Computed values

Within DFT-r2SCAN, a Ga dangling bond (backed by two As and one O) with added NH2 near the interface of Al2O3 on cation-terminated In0.5Ga0.5As(001) (0.4 Å into the In₀.₅Ga₀.₅As from interface 1, its upper cation-terminated (001) face against Al₂O₃) (remark: one site in one model; the site was built around H, so may be tight; a lower structure may be missing; not checked against measurements) is found to have a binding energy (positive if bound) relative to a free NH2 radical (charge 0 before and after) of 3.38 eV, a binding energy (positive if bound) relative to a free NH2 radical (Fermi level at the VBM of In0.5Ga0.5As) of 2.82 eV, a binding energy (positive if bound) relative to a free NH2 radical (Fermi level at mid-gap of In0.5Ga0.5As) of 2.92 eV and a binding energy (positive if bound) relative to a free NH2 radical (Fermi level at the CBM of In0.5Ga0.5As) of 3.01 eV.
Sb diffusion via vacancies in hafnium mononitride [Fm3̄m] (at a Hf lattice site with a paired Hf vacancy, rich limits bounded by the pure elements or by spontaneously forming vacancies, no competing compounds included) was studied in RPBE on r2SCAN geometries (remark: the same calculation in r2SCAN missed its lab check; diffusion in real samples may be far faster), where its activation energy of diffusion with equilibrium vacancies (Hf-rich) equals 4.57 eV and its activation energy of diffusion with equilibrium vacancies (N-rich) equals 3.80 eV.
A Zn atom (bonded to 4 O; 3.87 Å from the defect) at an O vacancy (charge 0; the missing O was bonded to 1 Ga and 3 Zn; nearest metals Zn at 1.4 Å, Zn at 1.8 Å, Zn at 1.9 Å, Ga at 3.0 Å and Zn at 3.4 Å) in a-GaZnO (Ga:Zn = 1:5) was studied in HSE06 on r2SCAN geometries (remark: such values missed their lab check; a learned potential made the glass; includes a lasting rearrangement of the glass), where its quadrupole coupling C_Q of ⁶⁷Zn equals -19.5 MHz.
Within LAK, substitutional Al on the Si site in an a-HfO₂/a-SiO₂ stack between TiN(001) electrodes with an excess of 1.7 O per nm² (9.9 Å from the electrode's outer plane at interface 2 (with the amorphous SiO2) and 0.9 Å from the boundary between the oxides, in the amorphous SiO2, at a site bonded to 4 O, 8.6×10¹³ per cm²) (remark: one site in one model) is found to have a charge state at the electrode's Fermi level of -1 e, a number of Bader electrons that the electrode gains from the defect of -0.40 and a Bader charge of the Al atom of 2.60 e.